free H3Si-OSiH3 was studied in CCSD(T) (PySCF, basis: cc-pwCVTZ, core: correlated), where its energy of reaction with the CF radical equals -1.800 eV.

Within CCSD(T) (Psi4, jul-cc-pV(D+d)Z), free HF2Si-OSiF3 is found to have an energy of reaction with the CF radical of -1.421 eV.

Within CCSD(T) at the basis limit, free F2(HO)Si-OCH3 is found to have an energy of reaction with the CF radical of -3.284 eV.